First-principles data

formula & space group & method & remark & net moment [μB per atom] \\
\hline
Th$_2$RbSe$_6$ & Immm & r2SCAN+rVV10 & - & 0.00 \\
InPO$_4$ & I4$_1$/amd & HSE & - & 0.00 \\
MgPb$_2$TeO$_6$ & R-3 & HSE & - & 0.00 \\
HfRuP & Pnma & r²SCAN & - & 0.00 \\
Ga$_2$Mg & Imma & GGA-PBEsol & - & 0.00 \\
TiPbGeO$_5$ & C2/c & r²SCAN & - & 0.00 \\
LiSrH2Br & P4mm & r²SCAN & - & 0.00 \\
Be$_4$NaP$_3$ & Amm2 & r2SCAN+rVV10 & - & 0.00 \\
L10 IrV & - & r²SCAN & - & 0.00 \\
BeRuSi & I4mm & r²SCAN & - & 0.00 \\
wolframite-type MoZnO$_4$ & - & r²SCAN & - & 0.00 \\
InS & P6$_3$/mmc & r²SCAN & - & 0.00 \\
PtPd$_2$LiH$_2$ & Pmm2 & r²SCAN & - & 0.00 \\
Ga$_5$NiLu$_3$ & P-62m & r²SCAN & - & 0.00 \\
Rb2Te2 & P-62m & r2SCAN+rVV10 & - & 0.00 \\
Cs2K8U5O20 & I4/mmm & r2SCAN+rVV10 & - & 0.00 \\
TaHg$_6$Te$_4$F$_9$ & P3m1 & r²SCAN & - & 0.00 \\
antifluorite Li$_2$Se & - & HSE & - & 0.00 \\
SnRb$_2$O$_2$ & P2$_1$2$_1$2$_1$ & r2SCAN+rVV10 & - & 0.00 \\
Sc$_3$CS$_2$ & P-3m1 & r²SCAN & - & 0.00 \\
cinnabar (HgS) & P3$_2$21 & r2SCAN+rVV10 & - & 0.00 \\
Al$_3$Sc$_3$LiGe$_2$ & P-62m & GGA-PBEsol & - & 0.00 \\
BaPb2S3 & P-3m1 & r2SCAN+rVV10 & - & 0.00 \\
Ti$_2$Zr$_3$Si$_3$B & P6$_3$/mcm & r²SCAN & the magnetic order is undecided & 0.00 \\